## Bi5Ni2Hf2 (space group R3m)
r²SCAN with spin-orbit coupling results
average spin splitting at the Fermi level (r2SCAN): 108 meV